The (101) surface of LiY2Ru in P4/mbm was studied in r²SCAN, where its adsorption energy of the undissociated CH$_{4}$ molecule with the r²SCAN meta-GGA equals -0.07 eV.
Na$_{2}$Ir$_{2}$O$_{7}$ in I4$_{1}$md was studied in r²SCAN, where its average volume per atom equals 11.8 Å3/atom.